r2SCAN on HSE06 geometries run on wurtzite AlN, gallium–nitrogen defect pair (Ga_Al–N_i), charge +1, spin 1, about Cs symmetry, nucleus: N with 1 N at 1.27 Å and 2 Al at 1.88 Å, part of the defect, 1.27 Å from the atom with the most spin finished: ¹⁴N nuclear quadrupole coupling constant = -1.49 MHz, atomic spin population (Voronoi partitioning) = 0.767 electrons
HSE run on interstitial nitrogen near the interface of SiO2 on Si3N4, interface 1, 3.1 Å into a-Si3N4, charge +1: bonded to 1 N + 2 Si, charge -3: bonded to 3 Si (remark: one site in one model; this method missed its lab check) finished: (0/-1) charge transition level above the a-Si3N4 VBM = 1.57 eV, Ec − E(0/-1), amorphous Si3N4 = 2.87 eV, (0/-1) charge transition level above the a-SiO2 VBM = 3.99 eV, Ec − E(0/-1), amorphous SiO2 = 3.48 eV, (-1/-3) charge transition level above the a-Si3N4 VBM = 3.24 eV, Ec − E(-1/-3), amorphous Si3N4 = 1.21 eV
r2SCAN + harmonic transition-state theory run on Pd (space group Fm-3m, no. 225), I_i migration, in 1 bar HI + 1 bar H2, dilute limit assumed, compound phases excluded (remark: not checked against measurements; run without spin, though r2SCAN would give the crystal moments; the small cell strains the interstitial, raising its energy; the small cell strains the saddle, raising its energy; one saddle of the network is mostly a move of host atoms, with an assumed prefactor) finished: log10 permeability in atoms/(m·s) at 100 °C = -47.2, log10 permeability in atoms/(m·s) at 400 °C = -18.1, log10 permeability in atoms/(m·s) at 800 °C = -4.6
r2SCAN on r2SCAN+rVV10 geometries run on hydroxylated wurtzite ZnO(0001) surface with 5.6 OH per nm² in bridge sites, surface Zn atom (bonded to 3 O; 1.4 Å below the adsorbate-free surface's top heavy atom) beside intact adsorbed SiH4, adsorbed at an areal density of 0.92/nm² (remark: the slab has an unscreened polarization field; at best metastable, as a reacted form is lower; a bond of the surface opens) finished: ground-state Bader charge of Zn = 1.21 e, atoms-in-molecules (AIM) charge on Zn with the core vacancy present and its charge counted = 1.77 e
HSE06 on r2SCAN geometries run on Si (space group Fd-3m, no. 227), Se_Si at the 30° Shockley partial, Burgers vector 1/6⟨112⟩, line along ⟨110⟩, glide plane (111), core structure: glide set, with its core atoms paired along the line, one defect per 15.4 Å of line (remark: the same calculation in r2SCAN missed its lab check) finished: Eb to the dislocation (Eb > 0 attractive), EF at midgap, q_core = 0, q_bulk = +1 = 0.74 eV, segregation energy to the dislocation for charge state +1, sign chosen so that positive means attraction = 0.64 eV, segregation energy to the dislocation for charge state 0, sign chosen so that positive means attraction = 1.08 eV
PBEsol ΔSCF on r2SCAN+rVV10 geometries run on bare TiN(100), Br atom (bonded to Ti of the surface) of adsorbed atomic Br, coverage 0.86 per nm² (remark: not checked against measurements) finished: Br 3d5/2 BE shift (after adding the work function of the surface without adsorbates, reference: Br attached to H in HBr vapor) = -6.00 eV
r²SCAN run on amorphous In-Ga-Zn oxide (In:Ga:Zn = 1:4:1), 14 O atoms (those within 4 Å of the defect) at an O vacancy holding one H (charge +1; as H on metal; the missing O was bonded to 1 In and 2 Ga; nearest metals Ga at 2.1 Å, In at 2.5 Å, Ga at 2.6 Å, Ga at 3.2 Å and Ga at 3.4 Å) (remark: not checked against measurements; a learned potential made the glass; without the cell's charged background, about 0.2 eV higher per unit of positive charge) finished: mean initial-state chemical shift in O 1s binding energy with respect to the same sites in the defect-free host = 0.14 eV
rev-vdW-DF2//r2SCAN+rVV10 run on hydroxylated monoclinic ZrO2(001), with 7.5 bridging OH per nm², after adsorbing 5.6 HCl per nm², removal of one surface atom as ZrCl4(g), 1.07 nm² cell (remark: not checked against measurements; a rebuilt layer, which a real surface needn't reach; an upper bound) finished: removal energy at the easiest site found, with any ligands taken from the surface = 4.62 eV
r2SCAN ΔSCF run on baddeleyite-type HfO2, nitrogen–niobium defect pair (N_O–Nb_Hf), charge 0, on the O site with 4 Hf at 2.14 to 2.25 Å, atom: N with 1 Nb at 1.94 Å and 3 Hf at 2.19 to 2.27 Å, part of the defect (remark: such values missed their lab check) finished: N 1s BE shift referenced to the nitrogen-on-oxygen defect with charge -1 = 0.76 eV, initial-state contribution to the N 1s core-level shift relative to substitutional N on the O site in charge state -1 = 0.93 eV, final-state contribution to the N 1s core-level shift relative to N on the O site in charge state -1 = -0.17 eV
ωB97X-D3(BJ) run on product complex of the gas-phase ligand exchange Cu(dmap)2 + Zn(C2H5)2 → Cu(C2H5)(dmap) + Zn(C2H5)(dmap), doublet; dmap: 1-dimethylamino-2-propoxide finished: r_Cu–O (bond cleaved in the reaction) = 2.03 Å, Cu-O Mayer bond order (bond broken by the reaction) = 0.67, r_Zn–C (bond cleaved in the reaction) = 4.54 Å, Zn-C Mayer bond order (bond broken by the reaction) = 0.00, separation of the copper and carbon atoms between which the reaction forms a bond = 1.97 Å, Mayer bond index of the Cu-C bond that the reaction creates = 0.97
HSE06-D3(BJ)//r2SCAN+rVV10 run on fluorinated β-Ga2O3 (010) surface with an F coverage of 11.6 nm⁻², ligand transfer F* + Zn(CH3)2 → CH3* + ZnF(CH3), which hands CH3 to a top Ga atom (originally bonded to 3 F and 2 O), A = 1.37 nm² per surface cell (remark: not checked against measurements; the product has a lower form; the surface is metastable, as it has a lower form) finished: reaction energy from the separated reactants to the separated products = 0.50 eV, product desorption energy = 2.23 eV
r²SCAN run on InGaZnO4 with an amorphous structure, O atom (bonded to 2 In and 1 Zn; 3.57 Å from the defect) at interstitial H (charge +1; as a hydroxyl; nearest metals In at 2.5 Å, Zn at 2.5 Å, Zn at 2.5 Å, Ga at 2.8 Å and Zn at 3.1 Å) (remark: such values missed their lab check; a learned potential made the glass) finished: NQCC C_Q for ¹⁷O = 4.60 MHz, EFG tensor asymmetry = 0.56
r²SCAN run on amorphous mixed oxide of indium, gallium and zinc in the atomic proportions 3:1:1, O atom (bonded to 2 In, 1 Ga and 1 Zn at 1.97 to 2.35 Å), defect-free quenched configuration #6 (remark: such values missed their lab check; a learned potential made the glass) finished: NQCC C_Q for ¹⁷O = -4.17 MHz, EFG tensor asymmetry = 0.70
binary-encounter-Bethe (BEB) theory on G0W0 levels//ωB97X-D3(BJ) run on gaseous CBr2, name: dibromomethylene (remark: not checked against measurements) finished: electron collisional ionisation rate coefficient in a Maxwellian plasma with kT_e = 2 eV = 3.3e-16 m³/s, electron collisional ionisation rate coefficient in a Maxwellian plasma with kT_e = 3 eV = 2.7e-15 m³/s, electron collisional ionisation rate coefficient in a Maxwellian plasma with kT_e = 5 eV = 1.7e-14 m³/s, electron collisional ionisation rate coefficient in a Maxwellian plasma with kT_e = 10 eV = 8.1e-14 m³/s
r2SCAN on r2SCAN+rVV10 geometries run on clean InP(110), reacted SF6 (split into F3S (with no bond to the surface), 2 × F (on In) and F (on P)), adsorbed at an areal density of 0.68/nm² (remark: other products may be lower) finished: adsorption-induced vacuum level shift ΔE_vac (relative to the surface without adsorbate) = -0.02 eV
optB88-vdW//rev-vdW-DF2 run on reaction Ir(C2H4)2(Cp)* → Ir(cyclo[CCHCHCHCH])(C2H4)2* + H* on Ir(211) precovered with 1.6 (Cp) per nm², lateral cell area: 1.82 nm² (remark: the same calculation in rev-vdW-DF2 missed its lab check on clean surfaces' barriers; an adsorbate's ring lies on the surface, and has nearly left its metal) finished: intrinsic activation energy of the surface step, from the adsorbed reactant = 0.63 eV